First-principles data

- In2Al3P4Sb (space group Cm): DFT (r2SCAN) (remark: doubtful) hole mass (harmonic mean over directions) 0.276 m_e